First-principles data

1. an isolated pair of neutral Ir and Tl atoms, lowest electronic state found, head-on collision, by centre-of-mass energy: scalar-relativistic r2SCAN (remark: not checked against measurements) distance of closest approach (at 300 eV) 1.041 Å, distance of closest approach (at 1000 eV) 0.792 Å, distance of closest approach (at 3000 eV) 0.596 Å
2. one Mg atom on free-standing graphene with a divacancy whose 4 rim atoms each carry one H, at the transition state for passing through: r2SCAN+rVV10 deformation energy of the sheet 1.41 eV
3. antipolar orthorhombic (Pbca) ZrO2 co-doped with 12.5 cat.% Y and 6.25 cat.% Mo, 0 GPa, Zr26Y4Mo2O64 quasirandom supercell, single configuration: DFT-r2SCAN (remark: not checked against measurements) shortest edge of the pseudocubic cell 5.080 Å, middle edge of the pseudocubic cell 5.123 Å, longest edge of the pseudocubic cell 5.290 Å
4. dehydrated a-SiO2 (strained, exposed Si sites, 1.4 free OH nm⁻²), O atom (in C5H9O2; bonded to C; accepting an H bond from O) of reacted tBuCOOH (split into C5H9O2 (on Si) and H (on O)), surface coverage 0.69 nm⁻²: r2SCAN on r2SCAN+rVV10 geometries (remark: one small patch, and a learned potential made the glass; the surface is metastable, as it has a lower form; other products may be lower) Bader charge of O (ground state) -1.21 e, Bader charge of O (with the core hole, counting its charge) -0.69 e, adsorbate's gain of Bader electrons with the core hole (which overstates the charge transfer) 0.09